Computed values

BaSrMn2O6 (P-6m2) (moments aligned ferromagnetically) was studied in PBEsol, where its lattice constant a equals 5.550 Å, its unit-cell edge length c equals 4.836 Å, its density ρ equals 5.546 g/cc and its average nearest-neighbor distance equals 2.074 Å.

An atomically thin sheet of Sb2S3 (antimony trisulfide) was studied in BLYP+D3, where its electron affinity (EA) equals 4.7 eV.